{"compound": "bare, unpassivated amorphous HfO2", "system": "Cl atom (bonded to Hf of the surface) of reacted HCl (split into Cl (on Hf) and H (on O)), coverage 0.84 per nm²", "method": "r²SCAN ΔSCF on r²SCAN+rVV10 geometries", "remark": "its lab check passed, but had no case like this; one small patch, and a learned potential made the glass; other products may be lower", "EB(Cl 2p3/2) (adsorbate-free surface E_vac = 0, calibrated to one experimental line) [eV]": 203.60}